crystal, space group, system, functional, result
ZnGa7, Fm-3m, -, LDA, calculated band gap 0.00 eV
VPt₂S₆, "C2/m, #12", lattice parameters set to SnPt₂S₆ values, r2SCAN+D3(BJ), DOS within ~0.2 eV of E_F 0.474 states/eV per atom; spin polarization around the Fermi energy 68.79 %; max. atomic spin moment m_s 1.333 μB